Simulation summary

r²SCAN predicts that Ti6Mn5Fe (space group Immm) has a magnetisation μ0M of 0.35 T and a P(EF) of -67 %. r2SCAN+U gives Ga2CrVO6 (gallium chromium vanadium oxide) (space group R3) an E_hull of 33 meV/atom and a density ρ of 5.70 g/cm^3. r2SCAN+rVV10 gives MgCdSe2 (magnesium cadmium selenide) (space group P3m1) a valence-band separation Ev1 − Ev2 of 0.00 eV. r²SCAN gives SrCeNi2Ge4 (space group Amm2) a volume of 19.2 Å^3/atom. r²SCAN predicts that intermetallic Ti3Ir2Pt (space group P4/mmm) has a Ti 3d projected DOS at the Fermi level (states/eV per Ti atom) of 0.99, an Ir 5d projected DOS at the Fermi level (states/eV per Ir atom) of 0.29 and a Pt 5d projected DOS at the Fermi level (states/eV per Pt atom) of 0.14. r²SCAN predicts that intermetallic Y3ScAl4 (space group P4/mmm) (remark: metallic, and in good metals electrons carry most of the heat) has a K/G of 1.67, a compressional wave velocity of 5.64 km s⁻¹, a shear wave velocity of 3.26 km s⁻¹, an average sound speed v_avg of 3.62 km s⁻¹, a Debye temperature (ΘD) of 382 K and a κph,min of 0.85 W/m·K. HSE06 predicts that TlMgPuBr6 (space group P-31c) has a calculated Eg of 3.28 eV. r2SCAN+rVV10 gives KTcH2Br8 (space group P-1) an average Bader charge of K of 0.86 e, an average Bader charge of Tc of 1.42 e, an average Bader charge of H of 0.22 e and an average Bader charge of Br of -0.34 e. r2SCAN+rVV10 gives C8H14 (space group P21/c) an effective electron mass at 15° to the a direction of 1.6 m_e, an electron effective mass me* along the b direction of 1.9 m_e and an electron effective mass at 15° from the normal to the ab plane of 13 m_e. r2SCAN+rVV10 gives TlCaZnBr5 (thallium calcium zinc bromide) (space group C2/c) a Vzz at the Zn nucleus of -1.33 ×10²¹ V/m², a Zn quadrupolar asymmetry parameter ηQ of 0.31, a Zn NQCC (absolute value) of 3.92 MHz and a maximum zinc nuclear quadrupole resonance (NQR) frequency of 1.16 MHz. r²SCAN gives NdIrSi3 (neodymium iridium silicide) (space group I4mm) a real relative permittivity (n² − k²) at 633 nm of 1.4 and an imaginary dielectric function ε2(633 nm) of 25. r2SCAN+rVV10 predicts that Cd2Sb3Br (space group C2/c) has an average Bader charge of Cd of 0.50 e, an average Bader charge of Sb of -0.13 e and an average Bader charge of Br of -0.63 e. r2SCAN+U+rVV10 predicts that CsNa2TiBr6 (cesium sodium titanium bromide) (space group P1) has a nearest-neighbour Ti–Br distance of 2.60 Å, a nearest-neighbour Na–Br distance of 2.87 Å and a nearest-neighbour Cs–Br distance of 3.42 Å. r²SCAN predicts that intermetallic La5ScMg6 (space group Cmmm) has a Vzz at the Sc nucleus of 0.38 ×10²¹ V/m², a Sc quadrupolar asymmetry parameter ηQ of 0.31, a Sc NQCC (absolute value) of 2.02 MHz and a maximum scandium nuclear quadrupole resonance (NQR) frequency of 0.428 MHz. r²SCAN gives intermetallic Sc6CoRh5 (space group Cmmm) a volume of 16.4 Å^3/atom. r²SCAN gives LaRhPdIn2 (space group P4/nmm) a mean atoms-in-molecules (AIM) basin volume for La of 23.6 Å³, a mean atoms-in-molecules (AIM) basin volume for Pd of 24.9 Å³, a mean atoms-in-molecules (AIM) basin volume for Rh of 22.1 Å³ and a mean atoms-in-molecules (AIM) basin volume for In of 20.8 Å³. r²SCAN predicts that Ti5MoSn2 (space group I4/mmm) has a single-crystal elastic constant C11 of 204 GPa, a single-crystal elastic constant C12 of 80.0 GPa, a single-crystal elastic constant C13 of 96.2 GPa, a single-crystal elastic constant C33 of 219 GPa, a single-crystal elastic constant C44 of 67.9 GPa and a single-crystal elastic constant C66 of 28.9 GPa. r²SCAN gives intermetallic LaYMg2 (space group Fm-3m) a volume of 29.6 Å^3/atom. r²SCAN gives Ba2Mg4Sn3Sb (space group P-4m2) a density of states at the Fermi level with spin-orbit coupling of 0.16 per eV per atom. r²SCAN gives Ca2Ni4As3P (space group P-4m2) a Ca 3d projected DOS at the Fermi level (states/eV per Ca atom) of 0.28, a Ni 3d projected DOS at the Fermi level (states/eV per Ni atom) of 0.77, an As 4s projected DOS at the Fermi level (states/eV per As atom) of 0.056, an As 4p projected DOS at the Fermi level (states/eV per As atom) of 0.44 and a P 3p projected DOS at the Fermi level (states/eV per P atom) of 0.33. r2SCAN shifted to the HSE06 gap gives cubic LaH3 a coefficient of direct absorption for 589 nm light of 12 per μm and a limiting efficiency of a 0.5-micrometre-thick solar cell based on the direct absorption spectrum of 2.6 %. r²SCAN gives Pu6P5Cl (space group C2/m) a heat of formation of -1.60 eV atom⁻¹. r²SCAN predicts that Mo4GaGeC2 (space group P-6m2) has a position of the reflectivity dip of 490 nm and a reflectivity at the dip of 44 %. r2SCAN+rVV10 predicts that H3BO3 (space group P32) has a nearest-neighbour H–O distance of 0.99 Å and a nearest-neighbour B–O distance of 1.37 Å.